formula & case & functional & remark & A$_{iso}$(²⁹Si) [MHz] & anisotropic ²⁹Si hyperfine constant b (A∥ = a + 2b) [MHz] \\
\hline
4H-SiC & P-for-Si substitution paired with a vanadium-for-Si substitution, 4H polytype, charge 0, spin 1, on the quasi-cubic site of Si and the quasi-cubic site of Si, about C1 symmetry, nucleus: Si with 4 C at 1.83 to 1.93 Å, 3.08 Å from the atom with the most spin & DD-PBE0 on HSE06 geometries & the isotropic part lacks core polarization & -18.8 & -0.76 \\
Si & (Zn$_\text{Si}$–Co$_\text{i}$) defect complex, charge 0, spin 1/2, about Cs symmetry, nucleus: Si with 3 Si at 2.33 to 2.37 Å, 1 Zn at 2.44 Å and 1 Co at 2.64 Å, 2.64 Å from the atom with the most spin, mean of 2 alike & DD-PBE0 on HSE06 geometries & the ground state is unsure; may be spin-contaminated; the isotropic part lacks core polarization & -37.3 & 2.81 \\